Relaxed structures from a DFT study of these cases:
- C on O's site with added H near the interface of amorphous Al2O3 on amorphous In3GaZn2O8
- C on O's site near the interface of amorphous Al2O3 on amorphous In3GaZn2O8

They can include metastable forms and reference structures, such as a clean host or a free molecule. Learned potentials proposed many of the starting structures, and made any amorphous part.

A periodic cell (Al52CGa10HIn30O157Zn20, charge +7), relaxed in r2SCAN:
271
Lattice="11 0 0 0 11 0 0 0 26.1985" pbc="T T T"
In 8.381 3.445 0.298
O 7.573 9.315 0.286
O 0.411 10.086 0.254
In 2.616 3.679 0.389
Zn 6.849 0.05 0.693
Zn 3.523 0.292 0.66
O 5.647 7.05 0.695
O 9.273 5.163 1.04
O 6.017 3.135 1.106
Ga 5.793 5.156 1.069
In 0.122 6.053 1.143
In 9.466 9.118 1.059
In 3.581 7.416 1.159
O 1.42 7.679 1.277
O 3.861 5.15 1.437
Zn 0.125 2.689 1.59
O 3.301 9.682 1.735
O 3.281 2.042 1.755
O 9.266 2.34 1.856
Zn 1.385 9.62 1.986
O 1.016 4.344 2.362
O 5.898 10.925 2.467
O 0.89 1.12 2.618
In 5.365 1.969 2.597
O 9.588 7.522 2.575
O 8.898 10.518 2.564
Zn 8.563 5.777 2.723
O 6.653 5.475 2.777
O 4.253 7.39 3.248
Ga 10.391 0.295 3.302
Zn 3.571 4.667 3.258
Ga 2.515 1.728 3.466
Zn 8.704 2.754 3.603
O 0.297 9.625 3.628
In 4.318 9.614 3.568
O 7.014 1.926 3.983
O 4.304 3.068 4.027
In 7.34 10.69 4.121
O 9.418 4.504 4.193
In 6.19 6.988 4.188
Ga 9.871 8.32 4.203
O 3.496 0.409 4.332
In 0.509 4.449 4.378
O 9.838 1.349 4.745
O 6.019 9.118 4.742
O 2.508 5.225 4.826
O 1.601 2.638 4.881
Zn 3.333 6.892 4.973
O 8.131 6.954 5.063
Zn 1.372 9.069 5.24
O 8.952 9.638 5.275
O 0.105 7.574 5.404
O 3.246 8.733 5.434
In 5.722 2.489 5.596
Zn 0.598 1.298 5.763
In 8.485 4.984 6.013
O 5.11 6.685 6.085
O 6.87 0.639 6.199
O 6.56 4.259 6.176
Zn 3.314 0.396 6.291
O 1.451 10.617 6.389
In 2.513 3.867 6.549
O 0.445 4.555 6.611
In 8.864 1.056 6.662
O 3.948 2.272 6.716
In 8.525 8.288 6.815
In 4.867 8.59 6.891
Zn 0.142 6.467 6.956
O 8.937 3.156 7.158
O 10.743 1.125 7.514
Zn 5.568 5.296 7.454
O 9.197 6.385 7.495
O 4.318 10.476 7.677
O 6.824 8.844 7.893
Ga 0.462 10.438 7.961
O 3.755 4.845 8.054
In 6.358 0.002 8.172
O 10.092 9.173 8.236
O 1.831 2.721 8.413
In 10.807 3.278 8.392
O 1.252 6.924 8.539
O 5.887 1.982 8.736
O 8.304 0.659 8.775
In 3.935 2.765 8.845
In 7.688 3.001 8.885
O 6.687 4.903 9.11
O 4.387 8.081 9.07
Zn 8.402 5.889 9.21
Zn 3.393 6.362 9.216
O 1.468 10.392 9.466
O 9.344 4.263 9.643
C 0.764 6.397 9.622
In 3.555 10.075 9.767
O 1.009 5.193 9.928
Zn 1.429 1.311 10.001
In 6.363 8.38 10.033
Ga 9.966 8.549 9.967
O 10.595 1.996 10.194
O 8.356 7.597 10.183
O 5.809 10.434 10.204
O 3.455 1.19 10.288
O 0.067 7.117 10.447
In 9.156 0.616 10.79
Zn 5.862 1.405 10.755
O 4.687 3.3 10.758
O 7.695 2.241 11.012
O 3.069 6.469 11.092
O 6.07 6.568 11.257
In 6.133 4.525 11.352
O 9.85 9.726 11.4
In 9.493 3.42 11.59
Ga 3.529 2.358 11.948
O 3.596 9.568 11.875
O 1.642 1.854 12.029
Zn 7.933 6.819 12.05
H 1.138 2.754 12.111
In 1.717 5.339 12.114
In 4.454 7.51 12.222
O 7.998 4.818 12.346
O 0.193 3.921 12.525
O 6.189 8.76 12.495
O 4.994 1.366 12.696
O 3.083 3.912 12.845
Zn 5.26 10.419 12.773
O 9.824 1.248 12.915
Ga 9.954 9.116 13.215
O 8.665 7.819 13.428
Ga 0.59 1.243 13.486
In 2.39 9.307 13.547
O 5.801 3.998 13.648
O 0.551 8.294 13.608
O 3.41 7.473 13.928
Ga 5.931 2.136 14.138
Al 7.661 4.339 14.105
O 1.076 5.665 14.059
O 7.717 2.535 14.367
Al 0.134 4.214 14.441
Zn 3.957 4.484 14.391
O 1.351 10.883 14.367
In 7.062 8.666 14.504
O 6.281 10.638 14.517
O 0.778 2.588 14.662
O 9.421 4.648 14.664
O 9.474 10.049 14.758
Al 0.709 7.11 14.948
In 9.044 1.117 15.157
O 7.254 5.729 15.214
O 3.103 9.419 15.564
O 5.228 1.7 15.809
O 4.065 5.804 15.804
Al 8.96 5.928 15.848
O 10.143 7.264 15.794
Al 3.65 7.677 15.803
O 5.627 7.744 15.834
O 3.024 3.542 16.13
Al 6.046 0.136 16.205
O 1.936 6.988 16.169
Al 9.75 8.997 16.241
Al 1.843 10.509 16.166
O 0.645 4.414 16.344
Al 5.786 5.929 16.314
Al 1.162 2.631 16.446
Al 2.318 5.223 16.514
O 8.037 8.61 16.5
O 7.724 0.455 16.704
O 10.254 2.1 16.652
O 2.005 1.129 16.779
O 0.306 9.703 16.824
Al 4.493 2.919 16.918
O 5.703 4.232 17.087
O 8.808 5.025 17.348
O 5.456 9.885 17.291
Al 6.542 8.344 17.423
Al 9.491 3.406 17.519
O 3.888 7.757 17.783
O 7.831 2.824 17.918
O 6.65 6.446 17.87
Al 7.169 4.481 18.078
O 2.594 10.235 18.1
Al 7.819 1.138 18.342
O 2.45 5.293 18.285
Al 4.097 9.41 18.317
O 4.159 2.035 18.377
Al 2.486 1.11 18.616
O 1.324 2.662 18.568
Al 0.837 9.598 18.578
Al 2.717 6.946 18.841
O 1.324 7.969 19.078
O 6.391 0.534 19.16
O 10.073 3.455 19.2
Al 1.22 4.378 19.21
O 6.822 8.582 19.181
O 10.17 9.086 19.211
O 9.294 0.825 19.289
O 0.821 0.24 19.428
Al 10.837 1.831 19.466
O 0.057 5.673 19.501
Al 7.219 6.85 19.629
O 7.479 4.783 19.817
Al 5.02 1.544 19.902
O 8.943 6.809 19.945
Al 10.691 7.424 19.871
Al 9.409 5.033 20.011
O 4.514 9.361 20.11
Al 9.449 10.306 20.224
O 3.316 0.881 20.325
Al 6.358 9.979 20.305
O 3.439 6.749 20.442
O 1.987 4.227 20.84
O 5.941 6.423 20.817
O 5.893 2.848 20.873
O 7.962 10.19 21.076
O 0.481 1.906 21.162
Al 4.805 7.767 21.238
Al 6.125 4.669 21.255
Al 0.963 0.177 21.361
O 5.526 0.374 21.39
Al 3.78 10.497 21.441
O 2.083 9.809 21.509
Al 2.999 5.497 21.597
O 0.15 7.422 21.601
O 9.747 4.682 21.719
O 10.427 10.392 21.67
O 6.15 8.779 21.934
Al 1.449 3.032 22.035
Al 6.457 1.707 22.177
O 4.413 4.589 22.178
Al 1.715 8.127 22.36
Al 0.157 5.746 22.515
O 3.626 8.181 22.572
Al 7.593 9.446 22.637
O 8.151 2.089 22.66
O 1.922 6.276 22.732
O 7.165 4.743 22.777
O 2.834 2.347 22.929
Al 8.713 3.823 22.873
O 0.707 4.01 23.22
O 3.948 10.826 23.294
O 0.974 0.425 23.378
Al 4.2 3.354 23.428
Al 10.518 9.986 23.379
O 9.055 8.824 23.454
O 5.632 2.312 23.637
O 7.064 10.89 23.651
Al 2.621 0.816 23.817
O 0.796 8.794 23.872
O 10.234 5.917 24.019
Al 8.353 1.131 24.197
Al 6.604 5.655 24.215
O 5.068 6.379 24.181
Al 4.136 7.811 24.207
Al 5.385 10.68 24.321
Al 9.359 7.341 24.447
O 9.296 3.491 24.531
O 9.824 0.231 24.58
Al 10.987 4.077 24.796
O 7.648 6.999 24.814
O 5.378 8.994 24.846
O 4.102 3.376 25.206
Al 0.468 0.703 25.347
O 2.847 7.992 25.408
O 2.287 0.746 25.507
Al 5.752 2.551 25.526
O 6.649 4.499 25.564
Al 1.092 8.441 25.628
O 7.495 1.683 25.661
O 5.19 0.686 25.814
O 0.351 2.456 25.839
Al 6.565 8.053 25.783
O 1.129 4.948 25.872
O 10.337 7.748 25.902

A periodic cell (Al52CGa10HIn30O157Zn20, charge +5), relaxed in r2SCAN:
271
Lattice="11 0 0 0 11 0 0 0 26.1985" pbc="T T T"
O 0.363 10.128 0.213
O 7.566 9.399 0.261
In 8.336 3.495 0.369
Zn 3.592 0.253 0.648
In 2.602 3.64 0.606
Zn 6.868 0.132 0.72
O 5.614 7.087 0.68
O 6.024 3.143 1.131
Ga 5.758 5.192 1.069
In 3.528 7.454 1.117
In 9.441 9.203 1.08
O 9.214 5.146 1.237
In 10.966 6.237 1.199
O 1.37 7.812 1.172
O 3.858 5.167 1.48
Zn 0.073 2.256 1.598
O 3.325 9.652 1.705
O 3.423 1.877 1.775
O 9.209 2.273 1.803
Zn 1.401 9.821 1.961
O 1.425 3.424 2.476
O 9.462 7.54 2.474
O 5.92 10.897 2.473
O 0.885 0.722 2.689
In 5.419 1.947 2.653
O 8.918 10.493 2.651
O 6.506 5.459 2.829
Zn 8.453 5.759 2.909
O 4.153 7.389 3.188
Ga 2.4 1.788 3.389
Zn 3.926 4.732 3.361
O 0.746 6.372 3.455
Zn 8.815 2.643 3.612
In 4.233 9.626 3.586
Ga 10.39 10.977 3.615
O 0.389 9.359 3.724
O 7.088 1.889 4.014
Ga 10.507 7.679 3.963
O 4.446 3.076 4.099
In 0.653 4.392 4.222
O 9.509 4.391 4.233
In 7.291 10.648 4.157
O 3.452 0.444 4.326
In 6.057 6.95 4.281
Zn 2.588 6.988 4.322
O 5.918 9.076 4.744
O 9.974 1.353 4.778
O 2.686 5.154 4.815
O 1.665 2.618 4.986
O 8.11 6.795 4.959
O 3.085 8.564 5.356
Zn 1.264 9.098 5.524
O 8.845 10.02 5.519
In 5.733 2.456 5.662
O 10.821 7.748 5.826
Zn 0.636 1.371 5.893
In 8.501 4.88 6.021
O 6.733 0.677 6.229
O 5.231 6.588 6.187
Zn 3.34 0.43 6.279
O 6.608 4.138 6.388
In 2.644 3.958 6.51
O 1.482 10.673 6.523
In 8.86 0.899 6.621
In 8.654 8.251 6.614
O 3.893 2.275 6.824
O 0.599 4.516 6.793
In 4.728 8.455 6.805
O 8.981 3.064 7.169
Zn 0.123 6.341 7.168
O 9.143 6.312 7.505
O 10.745 1.142 7.604
Zn 5.582 5.266 7.557
O 4.274 10.35 7.625
O 6.827 8.729 7.744
O 3.75 4.813 8.146
Ga 0.46 10.48 8.085
In 6.307 10.886 8.116
O 10.021 9.3 8.265
In 10.826 3.154 8.447
O 8.236 0.618 8.694
O 5.86 1.919 8.813
In 7.688 2.897 8.855
O 1.159 6.74 8.934
O 1.796 2.749 8.987
In 3.906 2.738 8.952
O 4.271 7.95 9.044
O 6.707 4.801 9.22
Zn 8.478 5.753 9.246
Zn 3.228 6.265 9.34
O 1.508 10.358 9.553
O 9.399 4.132 9.714
In 6.349 8.132 9.755
In 3.583 9.973 9.76
C 0.367 7.026 9.925
Ga 9.964 8.444 9.905
Zn 1.392 1.233 10.247
O 8.36 7.479 10.183
O 5.908 10.179 10.152
O 3.773 1.026 10.304
O 10.506 1.809 10.341
In 9.033 0.426 10.646
Zn 5.852 1.167 10.714
O 4.398 3.428 10.92
O 7.656 2.054 11.033
O 0.358 6.408 11.006
O 6.041 6.569 11.236
In 6.064 4.478 11.318
O 3.209 6.121 11.253
O 9.777 9.624 11.397
In 9.448 3.21 11.688
O 3.62 9.465 11.883
Ga 3.546 2.108 11.963
O 1.911 1.277 12.131
Zn 7.874 6.796 12.055
In 1.691 5.191 12.202
In 4.446 7.468 12.287
O 7.928 4.736 12.353
O 0.064 3.985 12.617
O 5.084 1.276 12.722
O 6.139 8.656 12.756
Zn 5.301 10.343 12.844
O 9.866 1.342 13.109
O 2.957 3.571 13.188
Ga 9.942 9.017 13.204
Ga 0.674 1.313 13.461
O 8.674 7.704 13.469
In 2.374 9.412 13.548
O 0.586 8.27 13.581
O 5.755 3.957 13.686
H 2.251 3.183 13.806
O 3.335 7.508 13.974
Al 7.621 4.337 14.125
Ga 5.964 2.063 14.168
O 1.19 5.564 14.227
O 7.712 2.55 14.419
Al 0.066 4.207 14.458
Zn 4.068 4.512 14.476
O 1.234 10.884 14.469
O 1.027 2.699 14.635
In 7.131 8.697 14.582
O 6.351 10.711 14.589
O 9.384 4.66 14.736
O 9.415 9.965 14.743
Al 0.779 7.114 14.931
In 9.075 1.095 15.144
O 7.216 5.739 15.237
O 3.107 9.461 15.587
Al 8.928 6.024 15.834
O 10.2 7.28 15.765
Al 3.646 7.715 15.823
O 5.24 1.732 15.87
O 4.066 5.837 15.852
O 5.633 7.777 15.899
O 3.009 3.593 16.216
O 1.927 7.024 16.235
Al 9.787 8.99 16.246
Al 1.828 10.531 16.188
Al 6.09 0.183 16.278
Al 5.785 5.969 16.378
Al 1.231 2.631 16.472
O 0.534 4.367 16.504
O 10.341 2.118 16.566
Al 2.267 5.256 16.554
O 8.087 8.546 16.559
O 7.789 0.466 16.742
O 2.078 1.142 16.799
O 0.301 9.735 16.869
Al 4.512 2.964 16.967
O 5.739 4.26 17.142
O 5.481 9.918 17.337
Al 9.719 3.578 17.387
O 8.866 5.157 17.364
Al 6.555 8.363 17.46
O 8.018 2.913 17.835
O 3.88 7.782 17.814
O 6.662 6.48 17.914
Al 7.269 4.51 18.068
O 2.598 10.262 18.14
Al 7.899 1.252 18.329
O 2.41 5.321 18.323
Al 4.098 9.434 18.327
O 4.186 2.081 18.418
Al 2.523 1.14 18.649
O 1.388 2.665 18.601
Al 0.845 9.643 18.617
Al 2.695 6.975 18.864
O 6.451 0.64 19.14
O 10.21 3.55 19.144
O 1.329 8.024 19.123
Al 1.152 4.402 19.234
O 6.837 8.618 19.208
O 10.168 9.136 19.235
O 9.336 0.911 19.314
O 0.835 0.279 19.466
Al 10.883 1.885 19.477
O 0.051 5.765 19.512
Al 7.234 6.882 19.659
O 7.528 4.806 19.823
Al 5.06 1.601 19.927
Al 10.687 7.487 19.912
Al 9.43 5.086 20.028
O 8.942 6.864 20.027
O 4.53 9.41 20.11
Al 9.463 10.379 20.226
O 3.344 0.924 20.346
Al 6.376 10.048 20.283
O 3.444 6.777 20.456
O 5.95 6.45 20.833
O 5.921 2.904 20.904
O 1.917 4.293 20.892
O 7.97 10.254 21.063
O 0.482 1.963 21.188
Al 4.814 7.805 21.235
Al 6.14 4.705 21.29
Al 0.972 0.234 21.403
O 5.563 0.434 21.374
Al 3.795 10.535 21.439
O 2.093 9.858 21.519
Al 2.985 5.536 21.618
O 0.167 7.479 21.628
O 9.815 4.665 21.713
O 10.432 10.441 21.674
O 6.147 8.831 21.928
Al 1.412 3.094 22.102
Al 6.467 1.769 22.227
O 4.399 4.62 22.192
Al 1.72 8.18 22.375
Al 0.15 5.795 22.568
O 3.632 8.227 22.56
Al 7.572 9.523 22.619
O 8.159 2.192 22.707
O 7.197 4.818 22.805
O 1.92 6.32 22.771
O 2.827 2.412 22.959
Al 8.768 3.93 22.951
O 0.715 4.055 23.348
O 3.985 10.882 23.266
O 1.007 0.488 23.359
O 9.007 8.873 23.43
Al 10.468 9.987 23.359
Al 4.168 3.435 23.498
O 7.056 10.978 23.62
O 5.612 2.402 23.664
Al 2.66 0.859 23.817
O 10.08 5.993 23.935
O 0.777 8.855 23.869
O 5.028 6.379 24.146
Al 8.371 1.208 24.215
Al 6.584 5.705 24.239
Al 4.135 7.833 24.192
Al 5.398 10.708 24.317
Al 9.285 7.407 24.439
O 9.823 0.256 24.526
O 9.326 3.513 24.617
O 7.593 7.063 24.839
O 5.374 9.021 24.828
Al 0.049 3.915 24.952
Al 0.507 0.635 25.28
O 4.036 3.385 25.283
O 2.828 8.012 25.353
O 2.325 0.624 25.485
Al 5.722 2.576 25.56
O 6.616 4.547 25.583
Al 1.069 8.492 25.628
O 7.489 1.728 25.666
O 5.213 0.708 25.791
O 0.407 2.334 25.84
Al 6.547 8.123 25.823
O 10.269 7.812 25.876
O 0.981 4.88 26.133

A periodic cell (Al52CGa10HIn30O157Zn20, charge +7), relaxed in r2SCAN:
271
Lattice="11 0 0 0 11 0 0 0 26.1985" pbc="T T T"
O 0.345 10.168 0.213
In 8.344 3.49 0.34
O 7.546 9.396 0.264
Zn 3.564 0.275 0.626
In 2.587 3.66 0.552
Zn 6.833 0.118 0.706
O 5.619 7.087 0.689
O 6.029 3.155 1.138
Ga 5.75 5.195 1.069
In 3.533 7.473 1.102
In 9.423 9.232 1.068
O 9.264 5.127 1.214
In 10.978 6.273 1.174
O 1.369 7.853 1.186
Zn 0.075 2.326 1.55
O 3.848 5.185 1.467
O 3.316 9.677 1.687
O 3.418 1.898 1.758
O 9.212 2.277 1.801
Zn 1.394 9.856 1.939
O 1.439 3.469 2.453
O 9.412 7.553 2.482
O 5.907 10.89 2.496
In 5.404 1.948 2.632
O 0.884 0.776 2.657
O 8.886 10.495 2.667
O 6.518 5.48 2.84
Zn 8.44 5.774 2.826
O 4.153 7.423 3.192
Zn 3.842 4.725 3.325
Ga 2.405 1.821 3.365
Ga 10.381 0.062 3.536
O 0.725 6.429 3.468
Zn 8.775 2.69 3.579
In 4.231 9.654 3.554
O 0.35 9.421 3.716
Ga 10.477 7.739 3.94
O 7.074 1.896 4.019
O 4.4 3.082 4.069
In 0.628 4.425 4.157
O 9.487 4.432 4.223
In 7.275 10.644 4.163
O 3.433 0.46 4.316
Zn 2.557 7.022 4.277
In 6.035 6.952 4.292
O 9.937 1.385 4.754
O 2.649 5.187 4.809
O 5.871 9.095 4.802
O 1.643 2.658 4.957
O 8.06 6.839 5.068
O 3.017 8.595 5.335
Zn 1.221 9.178 5.494
In 5.702 2.49 5.614
O 8.777 10.055 5.609
O 10.762 7.814 5.818
Zn 0.588 1.444 5.86
In 8.469 4.916 5.997
O 6.668 0.719 6.25
O 5.181 6.623 6.211
Zn 3.344 0.473 6.256
O 6.571 4.179 6.335
In 2.612 3.958 6.472
O 1.486 10.748 6.525
In 8.791 0.988 6.567
In 8.655 8.273 6.658
In 4.643 8.496 6.734
O 3.895 2.3 6.808
O 0.572 4.508 6.838
Zn 0.135 6.353 7.03
O 8.925 3.136 7.201
Zn 5.521 5.246 7.507
O 10.67 1.216 7.561
O 9.159 6.366 7.598
O 4.227 10.354 7.651
O 6.855 8.707 7.845
Ga 0.412 10.6 8.003
O 3.719 4.769 8.145
In 6.271 10.886 8.112
O 10.134 9.308 8.409
In 10.822 3.208 8.496
O 8.2 0.614 8.665
O 1.215 6.98 8.672
O 5.806 1.879 8.885
O 1.762 2.532 8.876
In 3.854 2.699 8.937
In 7.649 2.817 8.883
O 4.183 7.974 9.04
Zn 8.409 5.557 9.089
O 6.643 4.764 9.214
Zn 3.29 6.232 9.301
O 1.336 10.175 9.632
C 0.709 6.438 9.733
In 6.19 8.141 9.721
O 9.299 4.04 9.782
In 3.55 9.966 9.785
O 0.895 5.221 10.011
Ga 10.895 8.964 10.052
O 5.885 10.172 10.176
O 3.661 0.995 10.303
Zn 1.351 1.25 10.311
O 10.468 1.747 10.347
In 8.962 0.378 10.602
O 0.048 7.189 10.572
Zn 5.797 1.143 10.765
O 4.349 3.41 10.912
O 7.619 1.998 11.071
O 6.186 6.61 11.133
O 3.174 6.175 11.236
In 6.038 4.428 11.322
O 9.858 9.675 11.438
In 9.414 3.119 11.76
O 3.604 9.454 11.886
Ga 3.499 2.098 11.991
In 1.643 5.143 12.139
O 1.877 1.231 12.169
Zn 7.71 6.718 12.348
In 4.416 7.454 12.305
O 7.858 4.725 12.382
O 0.002 3.994 12.624
O 5.041 1.248 12.717
O 6.105 8.579 12.819
Zn 5.271 10.298 12.896
O 9.84 1.333 13.154
O 2.905 3.575 13.161
Ga 9.962 9.084 13.257
O 8.666 7.795 13.442
Ga 0.645 1.302 13.516
O 0.586 8.295 13.558
In 2.376 9.438 13.593
O 5.709 3.936 13.681
H 2.193 3.191 13.795
O 3.328 7.544 13.989
O 1.148 5.612 14.123
Ga 5.926 2.036 14.177
Al 7.588 4.307 14.167
O 7.673 2.529 14.422
Al 0.062 4.24 14.489
Zn 4.022 4.47 14.507
O 1.193 10.871 14.511
O 1.023 2.714 14.629
In 7.135 8.73 14.649
O 6.314 10.715 14.592
O 9.354 4.655 14.726
O 9.382 9.972 14.795
Al 0.761 7.123 14.907
In 9.046 1.101 15.188
O 7.199 5.758 15.213
O 3.112 9.492 15.605
O 10.172 7.278 15.742
O 4.05 5.854 15.841
Al 3.634 7.733 15.841
O 5.202 1.721 15.873
Al 8.921 5.998 15.85
O 5.625 7.786 15.913
O 3.017 3.603 16.204
O 1.911 7.038 16.206
Al 1.819 10.538 16.238
Al 6.049 0.182 16.299
Al 9.777 8.977 16.297
O 0.583 4.43 16.411
Al 5.765 5.977 16.375
Al 1.21 2.672 16.484
O 10.306 2.174 16.563
Al 2.275 5.281 16.558
O 8.074 8.54 16.601
O 7.748 0.464 16.757
O 2.033 1.167 16.813
O 0.288 9.728 16.892
Al 4.495 2.961 16.979
O 5.715 4.264 17.119
O 5.458 9.91 17.347
O 8.816 5.118 17.362
Al 9.586 3.516 17.463
Al 6.53 8.356 17.492
O 3.855 7.793 17.814
O 7.916 2.888 17.876
O 6.635 6.469 17.925
Al 7.206 4.519 18.098
O 2.573 10.271 18.137
O 2.404 5.337 18.322
Al 4.074 9.443 18.345
Al 7.841 1.221 18.366
O 4.153 2.087 18.43
O 1.339 2.7 18.592
Al 0.825 9.644 18.645
Al 2.483 1.153 18.664
Al 2.687 6.984 18.883
O 1.311 8.021 19.137
O 6.396 0.612 19.158
O 10.128 3.531 19.178
O 6.811 8.609 19.231
O 10.15 9.131 19.248
O 9.305 0.897 19.313
Al 1.165 4.419 19.251
O 0.815 0.296 19.466
Al 10.845 1.89 19.499
O 0.031 5.747 19.521
Al 7.215 6.877 19.683
O 7.499 4.809 19.842
Al 5.018 1.593 19.944
Al 10.67 7.477 19.926
O 8.927 6.858 20.025
Al 9.408 5.082 20.056
O 4.502 9.407 20.121
Al 9.437 10.37 20.239
Al 6.345 10.036 20.314
O 3.309 0.92 20.357
O 3.437 6.778 20.464
O 5.893 2.896 20.903
O 1.927 4.293 20.892
O 5.932 6.449 20.85
O 7.947 10.254 21.078
O 0.464 1.975 21.194
Al 4.798 7.804 21.246
Al 6.111 4.702 21.299
Al 0.951 0.244 21.416
O 5.526 0.426 21.394
O 2.06 9.856 21.517
Al 3.763 10.524 21.458
Al 2.983 5.54 21.629
O 0.143 7.468 21.645
O 10.411 10.449 21.68
O 9.779 4.697 21.753
O 6.133 8.827 21.935
Al 1.414 3.096 22.102
Al 6.44 1.761 22.222
O 4.392 4.624 22.202
Al 1.704 8.185 22.381
Al 0.159 5.796 22.584
O 3.619 8.25 22.561
Al 7.564 9.504 22.633
O 8.137 2.161 22.696
O 7.169 4.801 22.805
O 1.925 6.337 22.773
Al 8.722 3.888 22.929
O 2.825 2.412 22.954
O 0.725 4.075 23.328
O 3.952 10.876 23.288
O 0.988 0.501 23.361
O 9.007 8.855 23.436
Al 10.456 9.991 23.366
Al 4.165 3.429 23.495
O 7.04 10.952 23.635
O 5.604 2.391 23.667
Al 2.639 0.873 23.824
O 0.767 8.865 23.874
O 10.195 5.99 24.041
Al 8.336 1.178 24.209
Al 6.577 5.701 24.237
O 5.03 6.397 24.156
Al 4.123 7.844 24.191
Al 5.378 10.706 24.321
O 9.802 0.26 24.528
Al 9.306 7.395 24.453
O 9.293 3.558 24.592
O 7.608 7.045 24.838
O 5.365 9.021 24.836
Al 0.002 4.055 24.913
Al 0.471 0.698 25.269
O 4.044 3.398 25.277
O 2.818 8.032 25.356
O 2.288 0.698 25.496
Al 5.723 2.585 25.558
O 6.61 4.547 25.587
Al 1.065 8.526 25.63
O 7.479 1.726 25.665
O 5.202 0.712 25.798
O 0.364 2.413 25.806
Al 6.544 8.11 25.809
O 10.263 7.843 25.897
O 1.003 4.934 26.119
